First-principles data

We ran r²SCAN+rVV10 on a single Zn adatom on bare α-Al2O3(0001) (unreacted with the surface) (remark: this method missed its lab check) and found that its atomic binding energy to the surface, referenced to the atom in vacuum (positive if bound) is 0.38 eV.
When gaseous Cu(acac)(py) (acac: acetylacetonato, py: pyridine) is calculated with PBE0-D3(BJ), the magnitude of the dipole moment is 4.92 D, the highest occupied molecular orbital eigenvalue, ε$_{HOMO}$ is -5.00 eV, the calculated E$_{gap}$ (HOMO-LUMO) is 3.30 eV, the ZPE is 534.5 kJ/mol, the standard-state entropy at 298 K is 513 J/(mol K) and the ω of the strongest IR band (harmonic) is 1664 1/cm.
When an isolated K⁰–Pb⁰ atom pair (collision: head-on, energy: CM frame, electronic state: lowest found) is calculated with scalar-relativistic ωB97M-V (remark: not checked against measurements), the turning-point distance for a collision energy of 300 eV is 0.890 Å, the turning-point distance for a collision energy of 1000 eV is 0.641 Å and the turning-point distance for a collision energy of 3000 eV is 0.4487 Å.
When a zirconium vacancy in HfZrO$_{4}$ (Pc) (spin-polarized, total moment 1 μB at charge state -3 and 0 μB at charge state -4, not the lowest-energy structure but a metastable one at charge state -4) is calculated with HSE06 + one-dimensional multiphonon theory (remark: one charge is never the lowest (negative U); the carrier changes its orbital on the way; the host also self-traps holes; from an extrapolated curve; near or past the s-wave limit, so it only shows fast capture; depends on where the coupling is taken; such values missed their lab check badly, and real capture can be far faster), the direct multiphonon hole capture cross-section at 300 K, charge state -4 is 9.4e-14 cm², the direct multiphonon hole capture cross-section at 150 K, charge state -4 is 1.7e-13 cm², the direct multiphonon hole capture cross-section at 450 K, charge state -4 is 6.4e-14 cm², the hole capture coefficient C$_{p}$ at 300 K by direct multiphonon capture, initial charge state -4 is 7e-07 cm³/s and the apparent activation energy E$_{σ}$ for hole capture at charge -4, from the cross-section near 300 K is -0.02 eV.
When the gas-phase abstraction Si(CH3)3(N(CH3)2) + CH3 → Si(CH2)(CH3)2(N(CH3)2) + CH4 is calculated with ωB97X-D3(BJ), the reaction entropy ΔS$_{r}$ (298 K, 1 bar) is -1.6 J/(mol K) and the ZPE correction to ΔH$_{rxn}$ is 4.1 kJ/mol.
We ran r²SCAN + a Boltzmann size-effect model on B2 OsSi (orientation-averaged, single crystal, diffuse surface scattering (p = 0)) (remark: not checked against measurements; its bulk resistivity comes from a calculation that missed its lab check) and found that its 295 K resistivity of a square nanowire, 5 nm × 5 nm cross-section is 37.5 μΩ cm, its 295 K resistivity of a square nanowire, 10 nm × 10 nm cross-section is 21.4 μΩ cm, its 295 K resistivity of a square nanowire, 20 nm × 20 nm cross-section is 13.1 μΩ cm and its 295 K resistivity of a square nanowire, 50 nm × 50 nm cross-section is 7.90 μΩ cm.
When the gas-phase dissociative ionization e⁻ + Rh(NMe2)3 → Rh(NMe2)2 + NMe2⁺ + 2 e⁻ is calculated with ωB97M-V//ωB97X-D3(BJ) (remark: not checked against measurements; a ground state's spin is unsure; the ion is taken intact, though it has a lower isomer), the thermochemical threshold E$_{th}$(0 K) is 11.09 eV.
We ran r²SCAN+rVV10 on the reaction Si-N + HCl → Si-Cl + H-N of one molecule with one Si-N bond in a-SiCN:H (39 at.% H, Si$_{36}$N$_{22}$C$_{28}$H$_{54}$) (at one 1.79 Å bond picked for a low product and as typical, with the attacked Si bonded to 4 N, and the leaving N to 3 Si at angles of 112° and 127° to the bond) (remark: not checked against measurements; the glass is a bond-switching model) and found that its ΔE(free molecule + empty glass → pre-reaction complex) is -0.37 eV.
When the reaction S(g) → S(surface) on initially clean Al(110) after adsorption of 2.2 S atoms per nm² (0.90 nm^2 surface supercell) is calculated with RPBE//r²SCAN+rVV10 (remark: r2SCAN+rVV10 missed its lab check), the coverage-averaged reaction energy, 0 → this coverage is -4.37 eV.
When the gas-phase dissociative electron attachment e⁻ + GaCl(NMe2) → Ga(NMe2) + Cl⁻ is calculated with r²SCAN-D4//ωB97X-D3(BJ) (remark: not checked against measurements), the thermochemical threshold E$_{th}$(0 K) is -0.91 eV.
When SiH3Br adsorbed on Si-terminated hexagonal MoSi2(10-11) is calculated with detailed balance with unit sticking on r²SCAN+rVV10//rev-vdW-DF2 (remark: the same calculation in rev-vdW-DF2 missed its lab check on binding energies), the log10 of the rate constant for desorption in s⁻¹ at 200 °C is 11.7, the log10 of the rate constant for desorption in s⁻¹ at 300 °C is 12.2 and the log10 of the rate constant for desorption in s⁻¹ at 400 °C is 12.5.
We ran r²SCAN+rVV10 on In-substituted wurtzite AlN (41.7% cation-site substitution) (zero external stress, random alloy modelled by one Al$_{28}$In$_{20}$N$_{48}$ SQS) and found that its cell volume divided by the number of cation sites is 24.60 Å^3, its c-to-a ratio is 1.614 and its ⟨u⟩ is 0.3793.
We ran LAK on Hf$_{2}$PdH$_{2}$ (I4/mmm) (r2SCAN-relaxed structure) and found that its Fermi velocity averaged over the Fermi surface is 4.55 ×10⁵ m/s.
When an isolated He⁰–Ga⁰ atom pair (lowest electronic state located, positive if the negative end points away from Ga) is calculated with scalar-relativistic r²SCAN, the dipole moment at a separation of 1.3 Å is -2.23 D, the dipole moment at a separation of 1.4 Å is -1.98 D, the dipole moment at a separation of 1.5 Å is -1.74 D, the dipole moment at a separation of 1.6 Å is -1.50 D, the dipole moment at a separation of 1.8 Å is -1.09 D and the dipole moment at a separation of 2 Å is -0.76 D.
We ran r²SCAN+rVV10//rev-vdW-DF2 on an overlayer of fluorine adatoms on the ZrSi$_{2}$(021) slab terminated by Si (bulk axes c < a < b) (cell cross-section 0.92 nm^2) (remark: not checked against measurements; the surface itself rearranges; may be far too high, as forms that rebuild the surface were set aside) and found that its mean formation energy per adsorbate at 15.3 per nm², against F$_{2}$(g) is -4.26 eV, its mean formation energy per adsorbate at 17.5 per nm², against F$_{2}$(g) is -4.22 eV and its mean formation energy per adsorbate at 18.6 per nm², against F$_{2}$(g) is -4.17 eV.
When RuO$_{3}$(OH)(a) → RuO$_{4}$(a) + H(a) on the Ru(0001) facet is calculated with optB88-vdW//rev-vdW-DF2 (remark: this method puts whole depositions too far uphill), the ΔE$_{rxn}$ (species adsorbed separately) is 0.12 eV.